Computed values

DFT (PBEsol) run on In2ScY2 [#127] finished: formation energy = -0.5 eV per atom
DFT (PBEsol) run on CoFe4Mn4 [#139] finished: formation energy = 0.1 eV per atom